First-principles data

| Formula | Symmetry | Method | Remark | Formation energy per atom [eV per atom] |
|---|---|---|---|---|
| Mg3Hf3Ir3InGa2 | Imm2 | r2SCAN | - | -0.57 |
| Ni2 Pd1 Se4 | Cmmm, No. 65 | LDA | doubtful: it includes the strain energy of another functional's geometry | -0.19 |